Crystal & Space group & Case & Method & F-In bond length (3 nearest In atoms) [angstrom] & F–In stretching force constant for the 3 nearest In neighbors [eV/Å²] & Interatomic distance r(F–In) to the 4th closest In atom [angstrom] & k_stretch(F–In) for the 4th nearest In [eV/Å²] \\
\hline
wurtzite InN & P63mc & point defect F_N, charge +2 & HSE & 2.39 & 0.2 & 2.50 & -0.5 \\